Calculated properties

Crystal & Symmetry & System & Method & Remark & Result \\
\hline
PbMg4SeTe4 & I4/mmm & at 6 GPa & PBEsol & doubtful: two programs disagree under PBEsol & average high-frequency dielectric constant 12.59; long-wavelength refractive index n∞ averaged over polarisation directions 3.548 \\
Mo3Nb2Ti & Cmm2 & (100) biaxial strain, ε = +1.2% & LDA & - & electronic DOS in a window of about ±0.2 eV centered on the Fermi energy 1.061 states/eV per atom \\
EuOCl & R-3m & - & PBEsol & doubtful & c 28.71 Å \\
GaInAuCa & C2/m & - & HSE06 & - & calculated E_gap 0.0 eV \\